crystal & symmetry & functional & result \\
\hline
InSbNAs & P3m1 & PBE & softest optical mode frequency at q = 0 (negative if unstable) 66.20 cm⁻¹ \\
InCuF2Cl2 & P4mm & SCAN & theoretical bandgap energy 0.00 eV \\